First-principles data

| compound | symmetry | system | theory | remark | result |
|---|---|---|---|---|---|
| Ge₂PdTi₂ | P4/mbm | - | PBEsol | - | stiffness matrix element C33 198.4 GPa; stiffness matrix element C44 105.6 GPa; frequency of the highest optical mode at Γ in the computed cell 319.8 1/cm; Hill-averaged Poisson ratio 0.272; vL (polycrystal) 5.928 km/s; vt (polycrystal) 3.316 km/s |
| Ge₄Pd₅Pt₄ | P1̄ | neutral Ge vacancy (V_Ge), 26-atom supercell | HSE06 | - | density of states within about 0.4 eV of the Fermi energy 0.322 states/eV per atom |
| AgCl₂K₅O₂ | Cmmm | neutral K vacancy (V_K) (13-fold site), 30-atom supercell | r2SCAN | - | net μ_spin per cell 1 μB; highest spin moment of any atom 0.169 μB |
| BiIn3Sb2Te9 | P1 | - | rev-vdW-DF2 | - | computed gap between the highest occupied and lowest unoccupied levels 0.024 eV |
| GeO₅SnSr | C2/c | Bi substituting for Ge (Bi_Ge), substituted fraction x = 1/4 | r2SCAN | - | net μ_spin per cell 1 μB; highest spin moment of any atom 0.222 μB |
| Hf₂Te₆Ti | R3̄ | neutral antisite Te on the Ti sublattice (Te_Ti), 36-site supercell, all Δμ = 0 relative to the elemental phases | HSE06+D3(BJ) | doubtful: it includes the strain energy of another functional's geometry | formation energy E_f 2.83 eV |
| AuIn₈ | I4/mmm | (101) surface plane, d_slab = 8.2 Å | PBEsol | - | electron work function 3.95 eV |
| L12 FePd3 | Pm-3m | Zr substituting for Pd, 1 in 24 | PBEsol+DMFT | - | largest long-lived d-shell local moment in the paramagnetic state 2.951 μB; instantaneous d-shell moment (maximum over sites) 3.059 μB |
| PbSSe₅Sn₄ | C2/m | - | PBEsol | - | cell volume per atom 26.6 A^3/atom |
| CdMg₂Se₄Zn | Cm | (010) surface plane, d_slab = 10.4 Å | mBEEF | - | E_vac − E_CBM 3.67 eV |
| Pt₃Ti₂Zn | C2/m | (100) surface plane, d_slab = 12.3 Å | r2SCAN | - | density of states within about 0.2 eV of the Fermi energy 0.559 states/eV per atom; electron spin polarization in an energy window around EF 20.46 %; highest spin moment of any atom 0.771 μB |
| S₄SnV | P2/c | neutral antisite S on the Sn sublattice (S_Sn), 24-atom supercell | rVV10 | - | density of states within about 0.4 eV of the Fermi energy 0.471 states/eV per atom; electron spin polarization in an energy window around EF 28.51 %; net μ_spin per cell 2.194 μB; highest spin moment of any atom 1.024 μB |
| KO₈S₂V | C2/m | neutral H at an interstitial site (Hᵢ), 36-site supercell, all Δμ = 0 relative to the elemental phases | HSE06 | doubtful: it includes the strain energy of another functional's geometry | formation energy E_f 1.29 eV |
| LaPd₃S₄ | Pm3̄n | - | mBJ | - | computed gap between the highest occupied and lowest unoccupied levels 0.000 eV |
| Li4MgZnCd2As4 | I-42m | - | PET-MAD-S 1.6 (machine-learned potential) | - | cell volume per atom 19.4 A^3/atom |
| Pt₈Ti | - | (100) surface slab, ~8 Å thick | HSE06 | - | electron work function 5.31 eV |